Computed values

r2SCAN + T-matrix and Boltzmann transport predicts that Al on Zn's site in wurtzite ZnO (P63mc) (charge +1, no free-carrier scattering, 1e20 defects/cm³, averaged over directions) (remark: this method missed its lab check on dopants that give free carriers; the defect's scattering is probably a little low) has a lattice thermal conductivity at 300 K with defect scattering from force-constant changes only of 41.9 W m⁻¹ K⁻¹.
r²SCAN predicts that interstitial H at the coherent interface of C54 TiSi2(001) with O-terminated α-quartz SiO2(0001) (one solute in every 0.59 nm², 1:1 surface cells coincident, 0.1° twist, SiO2 lattice strained by -2.9% and -3.4%, axes ordered from a (shortest) to c (longest)) (remark: not checked against measurements; an idealized interface, with no sites tried inside the SiO2) has a ΔE_seg for the preferred segregation site, vs an interstitial site in bulk TiSi2 (<0 = bound) of -0.58 eV.
r2SCAN+rVV10//rev-vdW-DF2 gives the reaction Mo((CH3)3CN)2Cl2* + AlH2* → Mo((CH3)3CN)2Cl* + AlH2Cl* on Mo(110) (remark: this method puts whole depositions too far uphill) a reaction energy relative to isolated adsorbed species, without coadsorbate interactions of 0.02 eV.
r2SCAN-D4//PBE0-D3(BJ) gives the gas-phase reaction Sn(NEtMe)4 → Sn(NHMe)(NEtMe)3 + C2H4 (remark: not checked against measurements) a one-step activation enthalpy at 298 K of 244.5 kJ/mol.
LDA predicts that polar orthorhombic (Pca21) Hf0.5Zr0.5O2 with Ge on 6.25% of the cation sites ((001) film at +2% biaxial strain, one quasi-random Hf15Zr15Ge2O64 cell) (remark: not checked against measurements) has a tr(ε^S)/3 (static, relative) of 26.4, a κ along the surface normal of the film (static, fixed strain) of 27.4, a one third of the trace of the optical dielectric tensor of 5.27, a static k value along the long a-axis at fixed strain of 20.7, an εb at fixed strain (static) of 31.1 and a clamped static relative permittivity along the polar axis c of 27.4.
HSE06 on r2SCAN+rVV10 geometries predicts that an isolated slab with 6 metal-atom layers built from bulk P21/c Hf0.5Zr0.5O2 in the (100) orientation (Hf and Zr occupying alternate planes, 1×2 surface unit cell, adsorbate-free) (remark: not checked against measurements; the k-mesh can miss a band edge) has an EA (bulk band edge, mean of both faces) of 3.22 eV.
HSE06 on r2SCAN geometries gives an O atom (bonded to 2 In and 2 Ga; 3.95 Å from the defect) at interstitial H (charge +1; as a hydroxyl; nearest metals Ga at 2.5 Å, Ga at 2.5 Å, In at 2.7 Å, In at 2.7 Å and In at 3.0 Å) in amorphous InGaZnO4 cooled from the melt at 3 K/ps (remark: such values missed their lab check; a learned potential made the glass) a ¹⁷O C_Q of 4.12 MHz.
PBEsol ΔSCF on r2SCAN+rVV10 geometries gives a Si atom (bonded to 3 H and Cl) of intact adsorbed SiH3Cl on Ru(0001), with a quarter layer of O in hcp hollows (2×2) (coverage 0.99 per nm²) (remark: its lab check passed, but had no case like this; at best metastable, as a reacted form is lower) a Si 2p3/2 binding energy (referenced to the Fermi level, calibrated to one measured line) of 101.19 eV.
LAK + Boltzmann transport with a constant mean free path predicts that Li7Ge2 (Cmmm, No. 65) (at the r2SCAN equilibrium geometry, lattice constants ordered c < a < b) (remark: the same calculation in r2SCAN missed its lab check; so anisotropic that a polycrystal's value can lie far from the mean) has an ordinary Hall coefficient for B ∥ a and ωcτ ≪ 1 at 295 K (RH < 0 for electrons) of -13.2 ×10⁻¹⁰ m³/C, an ordinary RH (B ∥ b, B → 0, 295 K) of -9.58 ×10⁻¹⁰ m³/C, an initial slope dρ_H/dB of the ordinary Hall resistivity at 295 K for B ∥ c (negative if electron-like) of 17.3 ×10⁻¹⁰ m³/C and an ordinary RH at 295 K (low-field limit, directional average, negative if electron-like) of -1.81 ×10⁻¹⁰ m³/C.
ωB97M-V//ωB97X-D3(BJ) predicts that Cl atom elimination from PbOCl2 upon gas-phase electron capture to leave the PbOCl⁻ anion (remark: not checked against measurements) has a minimum energy thermochemically required for the reaction at 0 K of -1.42 eV.
PBE0-D3(BJ)//ωB97X-D3(BJ) predicts that the gas-phase dissociative ionization e⁻ + SiCpCl2 → SiCl2⁺ + Cp + 2 e⁻ (remark: not checked against measurements) has a minimum energy thermochemically required for the reaction at 0 K of 10.87 eV.
DD-PBE0 on HSE06 geometries predicts that interstitial Fe in 4H-SiC (P63mc) (4H polytype, charge 0, spin 1, about C3v symmetry, nucleus: Si with 4 C at 1.81 to 1.89 Å, 3.86 Å from the atom with the most spin, mean of 3 alike) has a spin-up minus spin-down electron count in the atom's Voronoi cell of 0.003 electrons.
CCSD(T)//PBE0-D3(BJ) predicts that the gas-phase reaction Si(vinyl)F3 → SiF3 + vinyl (remark: not checked against measurements) has a bond strength as the dissociation enthalpy at T = 298 K of 451.9 kJ/mol.
RPBE//rev-vdW-DF2 gives the reaction Ta((CH3)3CN)(N(CH3)2)3(NH3)* → Ta((CH3)3CN)(N(CH3)2)3(NH2)* + H* on N-terminated ε-TaN(10-11) (remark: this method puts whole depositions too far uphill) a reaction energy relative to isolated adsorbed species, without coadsorbate interactions of -1.56 eV.
transition-state theory with Eckart tunneling on ωB97M-V//ωB97X-D3(BJ) predicts that the gas-phase reaction Hf(CH3O)3Cp + C6H5OH → Hf(OC6H5)(CH3O)3 + CpH (second reactant: a molecular model of a phenolic hydroxyl; surface modeled: an oxidised carbon mask, or a resist) (remark: not checked against measurements; part of the path wasn't followed, so the barrier may be higher) has a common logarithm of the limiting high-pressure reaction probability per collision at 100 °C of -13.7, a common logarithm of the limiting high-pressure reaction probability per collision at 200 °C of -12.4, a common logarithm of the limiting high-pressure reaction probability per collision at 300 °C of -11.4 and a common logarithm of the limiting high-pressure reaction probability per collision at 400 °C of -10.7.
r²SCAN gives the Al adatom on Al-terminated I4/mmm Al4Ca(112) (ideal cut, lowest-energy termination) (remark: not checked against measurements) a harmonic TST attempt frequency for the hop across [-110] of 10 THz and an imaginary frequency of the transition state across [-110] (absolute value) of 1.6 THz.
transition-state theory on optB88-vdW//r2SCAN+rVV10 predicts that the reaction O-H* + HfCp2Cl2 → O-Hf(C5H5)Cl2* + CpH (HfCp2Cl2 = dichlorobis(cyclopentadienyl)hafnium) at a full inhibitor layer of bis(dimethylamino)dimethylsilane (bound by SiMe2(NMe2)2 + H* → SiC4H12N* + C2H7N; 1.7 per nm²) on a-HfO2 slab with 6.7 surface OH per nm² (in-plane cell area 1.19 nm², pressure of the gas 10 Pa) (remark: not checked against measurements; from a constrained structure, not a true saddle; one patch of a glass that a learned potential made; with estimated vibrations) has a log10 of the forward rate constant from the adsorbed state (s⁻¹) at 250 °C of -12.2.
r2SCAN+rVV10 gives the P21/c monoclinic phase of ZrO2 with Al dopants at 6.25% of cation sites and charge-neutralizing O vacancies at 1.56% of sites (εxx = εyy = +2% referred to the polar phase's (111) plane, this phase's own lowest-energy orientation, one SQS realization, Zr30Al2O63) an effective coordination number of aluminum of 5.3, an average length of bonds to Al of 1.946 Å, an effective coordination number of zirconium of 6.6, an average length of bonds to Zr of 2.134 Å, an effective coordination number of oxygen of 3.3 and an average length of bonds to O of 2.118 Å.
PBEsol predicts that wurtzite GaN with Gd on 41.7% of the cation sites (stress-free, one quasi-random Ga28Gd20N48 cell, single domain) (remark: not checked against measurements) has a stiffness matrix element C11 of 196 GPa, a stiffness matrix element C12 of 110 GPa, a stiffness matrix element C13 of 111 GPa, a stiffness matrix element C33 of 187 GPa and a stiffness matrix element C44 of 49 GPa.
r2SCAN molecular dynamics gives a recoil event initiated on the nitrogen sublattice of Si3N4 (silicon nitride) (β-Si3N4, PKA on a threefold axis and bonded to 3 Si, 182-atom supercell, 0 K, recoil direction ~3° from [-1010], 50° from the direction to a bonded neighbor, impact parameter 1.3 Å with the Si atom 1.1 Å ahead) (remark: not checked against measurements; the damage lies in a narrow window, as a stronger kick left none) an Ed (any lasting lattice damage) of 13.7 eV and a displacement threshold Td for generating any Frenkel pair of 21.6 eV.
PBEsol + non-self-consistent spin-orbit coupling on rescaled r2SCAN geometries predicts that a freestanding 1.13 nm (11-20) film of MoP (molybdenum phosphide) (P-6m2, No. 187) (conduction along [0001] at 300 K, 7 atomic planes thick) (remark: not checked against measurements; functionals differ widely on its moments) has a width-normalised Sharvin conductance GSh/W of 6.29 G₀/nm, a G_ballistic/A of 0.433 ×10¹⁵ S/m², a conductance per unit cross section relative to bulk in the ballistic limit of 0.572 and a σ/σ_bulk in the constant relaxation time approximation with τ = τ_bulk of 0.231.
r2SCAN+rVV10//rev-vdW-DF2 predicts that an adlayer of CH3 on Mo/Si-terminated tetragonal MoSi2(110) (1.25 nm² cell) (remark: not checked against measurements; the surface itself rearranges; a forced packing, past saturation) has a mean adsorption energy per adsorbate at 11.2 per nm² (negative values mean binding) of -1.42 eV and a mean adsorption energy per adsorbate at 12.0 per nm² (negative values mean binding) of -1.22 eV.
r2SCAN+rVV10 gives a 4-atom In cluster on graphene (lowest form found, unreacted with the surface) (remark: this method missed its lab check) an energy gain per atom on clustering of isolated adatoms (positive if clustering is favorable) of 0.60 eV, an adatom detachment energy (one atom, final state an isolated adatom) of 1.29 eV, a binding energy per atom relative to free atoms (positive = bound) of 1.47 eV and a dissociation energy into adsorbed 2-atom and 2-atom clusters of 1.57 eV.
r2SCAN-D4//ωB97X-D3(BJ) predicts that the gas-phase dissociative ionization e⁻ + ZnEt2(SMe2) → ZnEt2⁺ + Me2S + 2 e⁻ (remark: not checked against measurements) has a minimum energy thermochemically required for the reaction at 0 K of 8.13 eV.
r2SCAN with HSE06 band edges predicts that interstitial B in zinc-blende ZnSe (F-43m) (remark: a lower state may be missing; the host's gap may be too narrow) has a (1+/0) charge transition level above the VBM of 1.68 eV, a (1+/0) charge transition level below the CBM of 0.74 eV, a (0/1-) charge transition level above the VBM of 2.20 eV and a (0/1-) charge transition level below the CBM of 0.22 eV.
r²SCAN gives a Ga atom (bonded to 4 O at 1.82 to 1.90 Å) in amorphous In-Ga-Zn oxide (In:Ga:Zn = 2:1:2) (defect-free, quenched sample 3) (remark: such values missed their lab check; a learned potential made the glass) a ⁷¹Ga quadrupole coupling constant (C_Q) of -11.8 MHz and an EFG tensor asymmetry of 0.68.
HSE06 gives interstitial H near the Si2N2O/Si(001) interface (depth of 4.5 Å in amorphous Si2N2O from interface 2, 1 N neighbor(s) in charge state +1, 2 Si neighbor(s) in charge state -1) (remark: one site in one model) a net spin moment, q = -1 of 0.00 Bohr magnetons, a shortest bond length of the H atom, to Si, charge state -1 of 1.698 Å and a q_IAO(H), charge state -1 of -0.28 e.
r2SCAN-D4//PBE0-D3(BJ) predicts that the gas-phase reaction Os(PF3)3 → Os(PF3)2 + PF3 (remark: this method missed its lab check; a ground state's spin is unsure) has a bond strength as the dissociation enthalpy at T = 298 K of 213.6 kJ/mol.
HSE06 predicts that w-AlN with Ca at 12.5% of the metal sites and charge-balancing vacancies at 4.17% of the N sites (zero stress, single Al42Ca6N46 SQS, monodomain state) (remark: not checked against measurements) has an e33 of 1.68 C m⁻², an e31 of -0.62 C m⁻², an e15 of -0.42 C m⁻² and an effective piezoelectric stress coefficient e31,f of a clamped film of -1.24 C m⁻².
B3LYP-D4/C-PCM with 12 explicit outer waters gives aqueous [Fe(NH3)2(OH)(H2O)3]²⁺ (octahedral, sextet) a Fe–NH₃ distance (mean) of 2.148 Å, an average Fe–OH bond length of 1.870 Å, a mean Fe–O(aqua) distance of 2.133 Å, a number of solute–outer water hydrogen bonds with the solute as donor of 10 and a hydrogen-bond number NHB (donor: outer waters, acceptor: solute) of 4.
ωB97M-V/SMD//B3LYP-D4 with 12 explicit outer waters and a learned potential's vibrations gives the aqueous conversion of [B(HPO4)(OH)2]⁻ (trigonal planar, singlet, ligand bound by 1 phosphoryl O, protonated at phosphoryl O) to [B(H2PO4)(OH)3]⁻ (tetrahedral, singlet, ligand bound by 1 phosphoryl O, protonated at phosphoryl O ×2) (balanced by liquid water; ligand, in any protonation state: phosphate) (remark: not checked against measurements; unsure by about 10 kJ/mol) a standard Gibbs energy change at 25 °C of 20.0 kJ/mol.
HSE06 gives As(N) in wurtzite gallium nitride (charge +1, spin 1/2, about C1 symmetry, nucleus: N with 4 Ga at 1.93 to 1.97 Å, 3.2 Å from the atom with the most spin) a smallest-magnitude principal value of the ¹⁴N hyperfine tensor of 4.14 MHz, an intermediate-magnitude principal value of the ¹⁴N hyperfine tensor of 4.16 MHz, a principal ¹⁴N hyperfine coupling constant of largest magnitude of 18.5 MHz and a core-polarization correction to the ¹⁴N Fermi-contact hyperfine coupling of -4.85 MHz.